Simulation summary

crystal & space group & functional & mean Bader basin volume V$_{Bader}$ of La [Å3] & mean Bader basin volume V$_{Bader}$ of Pd [Å3] & mean Bader basin volume V$_{Bader}$ of Au [Å3] & mean Bader basin volume V$_{Bader}$ of Sn [Å3] \\
\hline
La$_2$PdAu$_3$Sn$_2$ & P3m1, no. 156 & r²SCAN & 21.4 & 21.2 & 25.2 & 24.6 \\